Crystal	Space group	System	Method	Remark	Result
gallium-doped wurtzite Al<sub>0.75</sub>Sc<sub>0.25</sub>N (33.3% of cation sites)	-	no applied stress, one quasirandom Al<sub>20</sub>Ga<sub>16</sub>Sc<sub>12</sub>N<sub>48</sub> supercell, lowest-energy route found for polarity inversion of 48 f.u., path unconstrained	r2SCAN+rVV10	-	volume per cation site (at the transition state) 23.41 Å³; c/a ratio (at the transition state) 1.556; theoretical band gap (at the transition state) 3.05 eV
scandium and niobium co-doped HfO<sub>2</sub>, antipolar orthorhombic phase (Pbca), at 6.25% and 6.25% of cation sites, respectively	-	0 GPa, Hf<sub>28</sub>Sc<sub>2</sub>Nb<sub>2</sub>O<sub>64</sub> quasirandom supercell, single configuration	DFT-PBEsol	not checked against measurements	shortest edge of the pseudocubic cell 4.978 Å; middle edge of the pseudocubic cell 5.037 Å; longest edge of the pseudocubic cell 5.207 Å
Sc in place of Al paired with O in place of N at the 180° domain wall on (10-10) in wurtzite AlN	-	the zigzag inversion boundary IDB*, charge +1, defect at (0.333, 0.667, 0) and (0.333, 0.667, -0.5) of the non-polar parent's cell, one defect per 93 Å² of wall, wall moving held flat	HSE06 on r2SCAN+rVV10 geometries	not checked against measurements	barrier for the same area of wall without the defect 3.071 eV
gas-phase reaction Y(dmae)3 → Y(dmae)2 + dmae	-	dmae: 2-dimethylaminoethoxo	a collision-limit estimate on ωB97M-V//PBE0-D3(BJ)	not checked against measurements; the functionals disagree widely	log10 of an upper bound on the high-pressure rate constant in s⁻¹ (200 °C) -39.4; log10 of an upper bound on the high-pressure rate constant in s⁻¹ (300 °C) -28.8; log10 of an upper bound on the high-pressure rate constant in s⁻¹ (400 °C) -21.3
amorphous In-Ga mixed oxide with a molar In-to-Ga ratio of 1:1	-	O atom (bonded to 3 In and 1 Ga; 2.72 Å from the defect) at an O vacancy (charge +2; the missing O was bonded to 3 In and 1 Ga; nearest metals Ga at 2.0 Å, In at 2.3 Å, In at 2.5 Å, In at 2.7 Å and In at 3.3 Å)	DFT-r2SCAN	not checked against measurements; a learned potential made the glass; without the cell's charged background, about 0.2 eV higher per unit of positive charge; with the core hole its sign may differ	initial-state O 1s binding-energy shift (relative to its element's mean in the defect-free film) 0.15 eV; initial-state O 1s binding-energy shift (relative to the same atom without the defect) 0.11 eV
amorphous In-Ga mixed oxide with a molar In-to-Ga ratio of 2:1	-	Ga atom (bonded to 4 O; 3.43 Å from the defect) at an O vacancy (charge +2; the missing O was bonded to 2 In and 2 Ga; nearest metals Ga at 2.2 Å, In at 2.6 Å, In at 2.7 Å, Ga at 2.7 Å and Ga at 3.4 Å)	HSE06 on r2SCAN geometries	such values missed their lab check; a learned potential made the glass	quadrupole coupling C_Q of ⁷¹Ga 13.9 MHz
Mo((CH3)3CN)(N(CH3)2) adsorbed on Mo/N-terminated β-Mo2N(001)	-	-	rev-vdW-DF2	the program warned about an electronic state	net Bader charge on the adsorbate -0.61 e; work function change on adsorption (one adsorbate per 1.08 nm²) -0.93 eV; highest harmonic wavenumber of the adsorbate 3032 cm-1
coherently strained Mo film on bare TiN(100)	-	-	rev-vdW-DF2	the same calculation in r2SCAN+rVV10 missed its lab check on wetting	energy per atom to add monolayer 1 from the unstrained bulk metal (negative if it wets) 1.60 eV; energy per atom to add monolayer 2 from the unstrained bulk metal -0.21 eV; energy per atom to add monolayer 3 from the unstrained bulk metal 0.27 eV; change in surface energy from the first monolayer, against the bulk metal 2.88 J/m²; binding energy per atom of the first monolayer against free atoms (positive if bound) 5.16 eV
vacancy of Li at the 180° domain wall on (11-20) in R3c LiNbO3	-	Y wall, defect charge -1 e, site (0.25, 0.25, 0.25) of the paraelectric rhombohedral parent cell, A<sub>wall</sub> = 82 Å² per defect	HSE06 on r2SCAN+rVV10 geometries	not checked against measurements; uncorrected for its images' field, which can attract the wall	binding energy to the wall (positive if they attract) 0.096 eV; size of its energy difference between the two domains 0.003 eV
the reaction SiHCl* → SiH* + Cl* on Si-terminated IrSi(011) (axes b < a < c)	-	-	harmonic transition-state theory on RPBE//rev-vdW-DF2	no saddle, as the path falls straight to the products	log10 of the forward rate constant in s⁻¹ (200 °C) 9.4; log10 of the forward rate constant in s⁻¹ (300 °C) 10.0; log10 of the forward rate constant in s⁻¹ (400 °C) 10.3; log10 of the backward rate constant in s⁻¹ (300 °C, per site at unit coverages) 8.5
substrate-free HfO<sub>2</sub> film 8 cation layers thick, cut parallel to the (112) plane of the tetragonal P42/nmc crystal	-	3.6 × 3.6 × 5.2 Å cell setting, each surface with 1 × (2 N in place of 3 O) per 36 Å² cell	r2SCAN+rVV10	not checked against measurements; the film left that phase as it relaxed, and what it became depends on the search	change from the bulk in the spacing between cation layers 1 and 2 (counted from the face with the higher vacuum level) -18.0 %; change from the bulk in the spacing between cation layers 2 and 3 (counted from the face with the higher vacuum level) 6.8 %; change from the bulk in the spacing between cation layers 3 and 4 (counted from the face with the higher vacuum level) 7.7 %; change from the bulk in the spacing between cation layers 4 and 5 (counted from the face with the higher vacuum level) 6.8 %; change from the bulk in the spacing between cation layers 5 and 6 (counted from the face with the higher vacuum level) 7.6 %; change from the bulk in the spacing between cation layers 6 and 7 (counted from the face with the higher vacuum level) 7.0 %
a-Si:H with C_H = 10 at.% (simulation cell: H<sub>12</sub>Si<sub>108</sub>)	-	reaction Si-H + H2 → Si-H + H2 of one molecule with one Si-H bond, at one 1.49 Å bond picked as typical, with the attacked Si bonded to 1 H and 3 Si, and the leaving H to 1 Si	transition-state theory on r2SCAN+rVV10	not checked against measurements; a learned potential made the glass; other bonds change too; some cells of the glass have a lower form; may be several orders of magnitude too high; no tunnelling or back reaction	log10 of the rate per bond in s⁻¹ (in equilibrium with the gas at 1 bar, 25 °C) -35.3
neutral Kr atom interacting with a neutral In atom in vacuum	-	most stable electronic state found, E = 0 for the dissociated atoms	scalar-relativistic Hartree-Fock	not checked against measurements	interaction energy (2.2 Å apart) 3.481 eV; interaction energy (2.4 Å apart) 1.969 eV; interaction energy (2.6 Å apart) 1.141 eV; interaction energy (2.8 Å apart) 0.670 eV; interaction energy (3 Å apart) 0.396 eV; interaction energy (3.25 Å apart) 0.205 eV
Si2N2O	Cmc21	Fe on Si's site, charge +1, spin 3/2, about C1 symmetry	PBEsol on HSE06 geometries	the ground state is unsure	net spin on all the Fe atoms 2.23 electrons; net spin on all the N atoms 0.47 electrons; net spin on all the O atoms 0.20 electrons; net spin on all the Si atoms 0.10 electrons
amorphous Si<sub>36</sub>F<sub>8</sub>O<sub>68</sub> representing fluorosilicate glass (SiOF) with 7 at.% F	-	one HCl molecule, in the limiting constriction of one cell, whose centre lies 2.53 Å from the nearest atom of the undistorted network, shortest contact 1.75 Å for H···F	PBE0-D3(BJ) on r2SCAN+rVV10 geometries	not checked against measurements; the glass is a bond-switching model	barrier to permeation (highest point of the easiest path through the glass, relative to the free gas) 0.26 eV; barrier to diffusion (highest point of the easiest path through the glass, relative to the lowest site) 0.61 eV
the reaction CHNC* → CH* + CN* on Ru(10-11)	-	-	optB88-vdW//rev-vdW-DF2	not checked against measurements	reaction energy (each species adsorbed separately) -1.51 eV